We ran HSE06-D3(BJ)//r2SCAN+rVV10 on the reaction Hf(hfac)* + 3 Cl* → Hf vacancy + HfCl3(hfac)(g) at a top Hf atom (originally bonded to 4 O and 3 Cl) on surface-chlorinated monoclinic HfO2(-111) (Cl coverage: 9.2 atoms/nm²) (1.31 nm² surface cell) (remark: not checked against measurements; includes the strain of a crowded layer; may include a rearrangement of the surface) and found that its desorption energy of the etch product is 2.28 eV. When the reaction MoO2(acac)2 → C10H13MoO6* + H* (by C-H scission; MoO2(acac)2 = bis(acetylacetonato)dioxomolybdenum) at a full inhibitor layer of (dimethylamino)trimethylsilane (bound by SiMe3(NMe2) → SiC5H14N* + ½ H2; 2.0 per nm²) on bare (110) face of molybdenum (1.54 nm² supercell) is calculated with r2SCAN+rVV10 (remark: not checked against measurements; a higher saddle may lie on the way; an unconfirmed saddle; the inhibitors move aside, over an unknown barrier), the transition-state energy (relative to the separated reactants) is -3.23 eV, the activation barrier (from the adsorbed state) is 0.47 eV and the shift of the transition-state energy by the inhibitor (inhibited less uninhibited surface, each at its best site) is 3.31 eV. We ran RPBE//rev-vdW-DF2 on breakdown of CCHCHCC already adsorbed on Al/Co-terminated CoAl(110) into CHCC* and CHC* and found that its activation barrier from the adsorbed reactant is 1.89 eV. When the reaction O-H* + Hf(MeCp)2Me(OMe) → O-Hf(MeCp)2Me* + MeOH (Hf(MeCp)2Me(OMe) = methoxo(methyl)bis(methylcyclopentadienyl)hafnium) on amorphous SiO2 with 4.1 OH per nm² (1.45 nm² cell) is calculated with HSE06-D3(BJ)//r2SCAN+rVV10 (remark: not checked against measurements; one patch of a glass that a learned potential made; the reference surface relaxed to a lower form; the slab has a lower form), the reaction energy (from the separated reactants to the adsorbed products) is -1.28 eV, the reaction energy (from the separated reactants to the separated products) is -1.27 eV and the desorption energy of the gaseous product is 0.02 eV. We ran PBEsol ΔSCF on r2SCAN+rVV10 geometries on a Si atom (bonded to H and 3 C) of intact adsorbed SiHMe3 on Ir(111) with one fcc-bound O atom per four top-layer Ir atoms (2×2 periodicity) (0.98 nm⁻² coverage) (remark: not checked against measurements; at best metastable, as a reacted form is lower) and found that its core-level Si 2p3/2 binding-energy shift (relative to Si bonded to H and 3 C in gaseous SiHMe3, after adding the adsorbate-free surface's work function) is -0.21 eV. When an O atom (neighbours Zn at 1.92 Å (which has 4 O), Zn at 1.94 Å (4 O), In at 2.01 Å (4 O); 3.12 Å from the defect) at an O vacancy (charge +2; the missing O was bonded to 3 In; nearest metals In at 2.5 Å, In at 2.5 Å, In at 2.5 Å, In at 3.3 Å and Zn at 3.4 Å) in amorphous oxide with a metal composition of In:Ga:Zn = 2:1:2 is calculated with LAK ΔSCF on r2SCAN geometries (remark: not checked against measurements; a learned potential made the glass; includes a lasting rearrangement of the glass; without the cell's charged background, about 0.2 eV higher per unit of positive charge), the core-level O 1s binding-energy shift (relative to its element's mean in the defect-free film) is 0.04 eV. When cyclopentadienyl adsorbates on the Al/Sc-terminated Al3Sc(111) surface (surface cell area 1.16 nm²) is calculated with optB88-vdW//rev-vdW-DF2 (remark: not checked against measurements; at best metastable in rev-vdW-DF2; a forced packing, past saturation), the mean formation energy per adsorbate (4.3 per nm², against CH4(g) and H2(g)) is 5.35 eV. When the I-loss channel forming CFI⁻ in DEA to gaseous CFI2 is calculated with ωB97M-V//ωB97X-D3(BJ) (remark: not checked against measurements), the thermochemical threshold energy at 0 K is -0.25 eV. When a Ga atom (bonded to 5 O; 3.97 Å from the defect) at interstitial H (charge -1; as a hydroxyl; nearest metals Zn at 2.1 Å, In at 2.4 Å, Zn at 2.5 Å, Zn at 2.6 Å and Zn at 2.9 Å) in amorphous In-Ga-Zn oxide (In:Ga:Zn = 5:1:6) is calculated with r2SCAN (remark: not checked against measurements; a learned potential made the glass; the structure isn't a minimum in HSE06; it may ionize in a larger cell; metals trap two of the electrons, and in HSE06 such forms are almost never as stable as charge +1; includes a lasting rearrangement of the glass; without the cell's charged background, about 0.2 eV higher per unit of positive charge; with the core hole its sign may differ), the initial-state Ga 1s binding-energy shift (relative to its element's mean in the defect-free film) is -0.17 eV and the initial-state Ga 1s binding-energy shift (relative to the same atom without the defect) is 0.03 eV. We ran PBE0-D3(BJ)//ωB97X-D3(BJ) on the gas-phase dissociative ionization e⁻ + PMe2(NHMe) → PMe(NHMe) + CH3⁺ + 2 e⁻ (remark: not checked against measurements) and found that its thermochemical threshold energy at 0 K is 12.83 eV. We ran r2SCAN+rVV10 on the perovskite polymorph of SrHfO3 ((001) thin film at a biaxial misfit strain of +3%, Pnma symmetry) (remark: not checked against measurements) and found that its effective coordination number of Hf is 5.9, its largest displacement of Hf from its ideal site is 0.00 Å and its largest displacement of O from its ideal site is 0.46 Å. When an adlayer of NH on Si-terminated Mo5Si3(110) (1.01 nm² cell) is calculated with RPBE//rev-vdW-DF2 (remark: not checked against measurements; the surface itself rearranges; at best metastable in rev-vdW-DF2), the mean formation energy per adsorbate (19.9 per nm², against NH3(g) and H2(g)) is 0.71 eV.